Simulation summary

W3MoTe2Se6 [P-6m2, no. 187]; r2SCAN+rVV10 (remark: without LO-TO splitting); highest optical phonon frequency at Γ: 349 cm-1
Sr4CrMoO8 [C2/m, no. 12], T/K = 300; r2SCAN+U; lattice thermal conductivity along the a axis: 5.9 W/mK; κ_lat (b axis): 5.0 W/mK; c-axis phonon thermal conductivity kph: 5.8 W/mK